First-principles data

Formula & Symmetry & Case & Theory & Remark & Result \\
\hline
tetragonal CaAg2SnS4 & I-42m & - & HSE & - & computed smallest direct gap 2.121 eV \\
Ti3Ru2 & P4/mmm & neutral Ru-on-Ti antisite (site 2 of 4), 40-atom cell, Ru-rich & GGA-PBEsol & - & defect formation energy -1.9 eV \\
Au2Cu3 & Immm & (001) surface, 14.6 Å film & HSE & - & work function 4.8 eV \\
orthorhombic La2Ir3CuAl4 & C222 & Zn-on-Al substitution (Zn_Al) (site 2 of 3), 1 out of 12 & optB88-vdW & - & density of states within about 0.4 eV of the Fermi level 0.650 states/eV per atom \\
trigonal Co9Ag7 & P3m1 & - & GGA-PBEsol & - & lattice constant a 2.665 Å; lattice constant c 34.64 Å \\
orthorhombic Pd2Cu3Ga8 & Cmmm & (010) surface, 12.3 Å thick & r²SCAN & doubtful & density of states within about 0.2 eV of the Fermi level 0.261 states/eV per atom \\
CsRbPbCd2Se4 & Cm & - & DFT-LDA & doubtful: it includes the strain energy of another functional's geometry & energy of formation -0.8 eV per atom \\
Al$_4$Fe$_8$U & C2/m, no. 12 & neutral U-on-Fe antisite (site 1 of 2), 26-site supercell & r²SCAN & doubtful & density of states within about 0.4 eV of the Fermi level 0.770 states/eV per atom; spin polarisation near the Fermi level -36.23 %; net spin moment of the cell 22.8 μB; largest spin moment on one atom 2.499 μB \\
orthorhombic Sr2CuO3 & Immm & La-on-Sr substitution (La_Sr), 1 out of 10 & r²SCAN & doubtful & substitution energy -1.6 eV \\
tetragonal LaTaGe & P4/nmm & (100) surface, 10.1 Å thick & BEEF-vdW & - & density of states within about 0.2 eV of the Fermi level 1.087 states/eV per atom \\
monoclinic Mg2Ga2Al3 & C2/m & - & r²SCAN & - & volume 18 Å³ per atom \\
orthorhombic ordered Mg0.5Zn0.5S & Pnma & (001) surface, 20.6 Å thick & r²SCAN+D3(BJ)-ATM & - & ionization potential 5.9 eV \\
tetragonal Hf4NbC5 & I4/m & - & HSE & doubtful: it includes the strain energy of another functional's geometry & energy of formation -1.0 eV per atom \\
tetragonal V8Au & I4/mmm & (110) surface, 18.8 Å thick & rev-vdW-DF2 & - & work function 4.7 eV \\
monazite-type BiPO4 & - & Ge-on-P substitution (Ge_P), 1 out of 4 & r²SCAN & - & net spin moment of the cell 0.990 μB; largest spin moment on one atom 0.172 μB \\
rock-salt PbTe & Fm-3m & vanadium-on-Pb substitution, 1 out of 16 & r²SCAN+rVV10 & - & substitution energy 0.6 eV \\